First-principles data

Q: What does r2SCAN ΔSCF give for the complex formed by F on the O site and an Y vacancy in cubic Y$_2$O$_3$ (charge -2, on the Y site with 6 O at 2.28 Å, atom: Y with 5 O at 2.12 to 2.36 Å and 1 F at 2.40 Å, 2.4 Å from the defect) (remark: such values missed their lab check, which had only other elements)?
A: The Y 3d BE shift referenced to the same crystallographic site in the pristine host is -0.44 eV, the Y 3d binding energy minus its site-averaged value in the defect-free lattice is -0.47 eV, the initial-state contribution to the Y 3d core-level shift relative to the same site in the perfect crystal is -0.47 eV and the final-state relaxation contribution to the Y 3d BE shift from the perfect-lattice value at the same site is 0.03 eV.

Task: estimate the PBEsol ΔSCF on r2SCAN geometries result for the complex formed by Y on the Ti site and a H interstitial in anatase TiO$_2$ (charge 0, atom: Y with 6 O at 2.11 to 2.29 Å, part of the defect) (remark: such values missed their lab check, which had only other elements).
Answer: Y 3d XPS chemical shift vs. Y on the Ti site (q = -1) 0.34 eV

Task: estimate the HSE06 ΔSCF result for a Y atom (bonded to 6 O at 2.17 to 2.40 Å; 5.4 Å into the amorphous Y2O3 from the interface) in a stack of non-crystalline Y$_2$O$_3$ layer over a non-crystalline SiO$_2$ underlayer (remark: atoms' shifts narrowly missed their lab check; one small model of the interface).
Answer: ΔBE(Y 3d) vs. the amorphous Y$_2$O$_3$ interior mean -0.38 eV

Task: estimate the r2SCAN ΔSCF result for Y on Si's site in diamond cubic Si (space group Fd-3m) (charge +1, atom: Y with 8 Si at 2.69 to 3.34 Å, part of the defect) (remark: such values missed their lab check, which had only other elements; one k-point can split like atoms by about 0.3 eV; less sure, as charge may have moved towards the hole).
Answer: Y 3d XPS chemical shift vs. Y on the Si site (q = -1) 0.51 eV and final-state component of the Y 3d CLS (vs. Y_Si with q = -1) -0.06 eV

Q: What does PBEsol ΔSCF on r2SCAN geometries give for the complex formed by Y on the Hf site and an O vacancy in HfZrO$_4$ (space group Pc) (polar orthorhombic phase, Hf and Zr in alternate (001) planes, charge +1, on the O site with 2 Hf at 2.04 to 2.13 Å and 1 Zr at 2.17 Å, atom: Y with 7 O at 2.18 to 2.89 Å, part of the defect) (remark: such values missed their lab check, which had only other elements)?
A: The Y 3d XPS chemical shift vs. Y on the Hf site (q = -1) is 0.75 eV.